Computed values

We ran DFT (r2SCAN) on BaFe2GeN2 in P2_1/m, monoclinic and found that its avg. Bader vol. (Ba) is 27.0 Å³, its avg. Bader vol. (Fe) is 11.5 Å³, its avg. Bader vol. (Ge) is 27.3 Å³ and its avg. Bader vol. (N) is 16.8 Å³.

When C10H16N2O8 in P-1, triclinic is calculated with r2SCAN+rVV10, the first-order pressure coefficient of the electronic gap is -102 meV/GPa, the calculated dE_g/d ln V is 1.96 eV, the calculated volume deformation potential of the minimum direct band gap is 2.39 eV and the B is 19.3 GPa.

When CaNiAsH2 in P63/mmc is calculated with DFT (r2SCAN), the atomic volume is 12 Å3/atom.

We ran DFT (r2SCAN) on Pt2AuZn3 in P4/mmm, tetragonal and found that its avg. Bader vol. (Pt) is 18.4 Å³, its avg. Bader vol. (Au) is 19.5 Å³ and its avg. Bader vol. (Zn) is 10.6 Å³.

We ran DFT (r2SCAN) on La2CuAlSe5 in Cmc2_1, orthorhombic and found that its first-order pressure coefficient of the electronic gap is -36.6 meV/GPa, its calculated dE_g/d ln V is 2.26 eV, its calculated volume deformation potential of the minimum direct band gap is 1.48 eV and its B is 61.6 GPa.

When Rh6Sn5B2 in P-62m, hexagonal is calculated with DFT (r2SCAN) (remark: metallic, and in good metals electrons carry most of the heat), the electronic part of the thermal conductivity at 300 K derived from the electrical resistivity via the W–F law is 37 W/(m K), the ratio of bulk modulus to shear modulus is 2.20, the longitudinal wave speed c_L is 5.22 km s⁻¹, the transverse wave speed c_T is 2.78 km s⁻¹, the Debye-averaged speed of sound is 3.10 km s⁻¹, the Θ_D is 365 K and the glass limit of κ_lat is 0.94 W/(m K).

When Li2Ni3GaO8 in C2/m, monoclinic is calculated with r2SCAN+U, the ΔE_hull is 13 meV per atom and the density is 4.90 g/cm^3.

When ordered Ta0.25Nb0.75Zn2 in P3m1, trigonal is calculated with DFT (r2SCAN), the atomic volume is 15 Å3/atom.

When BaHgO2 in P6_322, hexagonal is calculated with DFT (r2SCAN), the energy offset between the first and second valence bands is 0.00 eV.

We ran DFT (r2SCAN) on La5Mg2In in I4/mmm, tetragonal and found that its first-neighbor distance r(La–In) is 3.49 Å, its d_NN(La–La) is 3.49 Å and its first-neighbor distance r(La–Mg) is 3.49 Å.

When AlSnO3 in P-31m, trigonal is calculated with DFT (r2SCAN), the ΔE_hull is 122 meV per atom, the cohesive energy is 5.45 eV per atom, the density is 4.66 g/cm^3 and the energy of formation including the spin-orbit interaction is -2.370 eV per atom.

We ran r2SCAN + SOC on ZnTe2O5 in Pbcn, orthorhombic and found that its VB spin splitting is 0.00 meV, its valence-band spin-splitting coefficient α is 0.00 eV Å, its spin-orbit-induced spin splitting in the conduction band is 0.00 meV and its k-linear conduction-band spin-splitting coefficient is 0.00 eV Å.

When YMg3Pd2 in P6/mmm, hexagonal is calculated with DFT (r2SCAN), the Im ε_inter at ħω = 0.5 eV is 75, the Im ε_inter at ħω = 0.75 eV is 45, the Im ε_inter at ħω = 1 eV is 31, the Im ε_inter at ħω = 1.25 eV is 27, the Im ε_inter at ħω = 1.5 eV is 16 and the Im ε_inter at ħω = 2 eV is 6.7.

When C2H10N2Nd2O16S4 in P-1, triclinic is calculated with r2SCAN+rVV10, the avg. Bader vol. (N) is 12.7 Å³, the avg. Bader vol. (H) is 3.8 Å³, the avg. Bader vol. (Nd) is 15.6 Å³, the avg. Bader vol. (C) is 7.6 Å³, the avg. Bader vol. (S) is 3.4 Å³ and the avg. Bader vol. (O) is 15.2 Å³.

When Pd4Pt4Sb in I4/mmm, tetragonal is calculated with DFT (r2SCAN), the mean Bader charge on palladium atoms is -0.01 e, the mean Bader charge on platinum atoms is -0.21 e and the mean Bader charge on antimony atoms is 0.91 e.

We ran r2SCAN+U on CaV3(P2O7)2 in P2_1/c, monoclinic and found that its average electron effective mass is 0.56 mₑ.

We ran DFT (r2SCAN) on MgCoSi2 in Cmcm, orthorhombic and found that its Co 3d PDOS at E_F (states/eV/Co atom) is 0.54 and its Si 3p PDOS at E_F (states/eV/Si atom) is 0.26.

We ran DFT (r2SCAN) on Yb2BeSi2O7 in P-42_1m, tetragonal and found that its EFG V_zz (Be) is 0.146 ×10²¹ V/m², its electric field gradient asymmetry η at the beryllium nucleus is 0.00, its unsigned quadrupole coupling constant (QCC) of Be is 0.186 MHz, its highest Be NQR frequency is 0.093 MHz, its EFG V_zz (Si) is 3.53 ×10²¹ V/m² and its electric field gradient asymmetry η at the silicon nucleus is 0.49.

When NaH2PO4·H2O in Pna2_1, orthorhombic is calculated with hybrid DFT (HSE06), the calculated minimum vertical gap between the valence and conduction bands is 7.15 eV and the calculated band gap including spin-orbit coupling is 7.15 eV.

When Zr3SiC in Cmcm, orthorhombic is calculated with DFT (r2SCAN), the elastic stiffness C11 is 251 GPa, the elastic stiffness C12 is 120 GPa, the elastic stiffness C13 is 101 GPa, the elastic stiffness C22 is 218 GPa, the elastic stiffness C23 is 93.7 GPa and the elastic stiffness C33 is 316 GPa.

We ran DFT (r2SCAN) on Sr2Ca6IrPt in Fm-3m, cubic (remark: metallic, and in good metals electrons carry most of the heat) and found that its ratio of bulk modulus to shear modulus is 1.80, its longitudinal wave speed c_L is 3.78 km s⁻¹, its transverse wave speed c_T is 2.14 km s⁻¹, its Debye-averaged speed of sound is 2.38 km s⁻¹, its Θ_D is 213 K and its glass limit of κ_lat is 0.41 W/(m K).

We ran DFT (r2SCAN) on ZrCu4Ga in F-43m, cubic and found that its electronic DOS at the Fermi energy is 0.56 per eV per atom.

We ran DFT (r2SCAN) on Y5GaS4 in I4/m and found that its unsigned quadrupole coupling constant (QCC) of S is 1.39 MHz and its highest S NQR frequency is 0.793 MHz.

We ran DFT (r2SCAN) on MoFeNi2 in I4/mmm and found that its site-projected magnetic moment of Mo is -0.51 Bohr magnetons, its site-projected magnetic moment of Fe is 2.70 Bohr magnetons and its site-projected magnetic moment of Ni is -0.14 Bohr magnetons.

When PtGeS3 in C2/m, monoclinic is calculated with r2SCAN+rVV10 shifted to the HSE06 gap, the calculated offset of the absorption onset above the band gap is 0.44 eV, the direct absorption onset at α = 10 μm⁻¹ is 3.14 eV, the linear absorption coefficient (direct transitions, 589 nm) is 0.061 per μm and the η_max of an ideal 0.5 μm thick solar cell (direct transitions only) is 11.4 %.

We ran r2SCAN shifted to the HSE06 gap on Ca3In2P4 in C2/c, monoclinic and found that its refractive index n (λ → ∞) is 2.88, its high-frequency dielectric constant is 8.30, its real part of the complex refractive index at 589 nm is 3.34, its Δn(λ → ∞) is 0.090, its birefringence (λ = 589 nm) is 0.097 and its direct absorption onset at α = 1 μm⁻¹ is 2.23 eV.

When NdCdGa in P-62m, hexagonal is calculated with DFT (r2SCAN), the first-neighbor distance r(Cd–Ga) is 2.84 Å and the first-neighbor distance r(Nd–Ga) is 3.11 Å.

When Pb2MnReO6 in C2/m is calculated with r2SCAN+U, the density is 9.57 g/cm^3.

We ran r2SCAN+rVV10 shifted to the HSE06 gap on C4H11NO3S in P2_1/c, monoclinic and found that its refractive index n (λ → ∞) is 1.58, its high-frequency dielectric constant is 2.49, its real part of the complex refractive index at 589 nm is 1.59, its Δn(λ → ∞) is 0.013, its birefringence (λ = 589 nm) is 0.013 and its Abbe coefficient is 76.

We ran DFT (r2SCAN) on Sc2Ni9Sn in P4/mmm, tetragonal and found that its Im ε_inter at ħω = 3 eV is 15 and its Im ε_inter at ħω = 5 eV is 7.9.

We ran r2SCAN+U shifted to the HSE06 gap on γ-CoV2O6 in P-1, triclinic and found that its n(589 nm) at 26° from c is 2.50, its real part of the refractive index at 589 nm with the electric field 21° off the b axis is 2.53 and its refractive index n at 14° from [100] (λ = 589 nm) is 2.73.

When V2CrAs4 in C2/m, monoclinic is calculated with DFT (r2SCAN), the electronic DOS at the Fermi energy is 0.42 per eV per atom.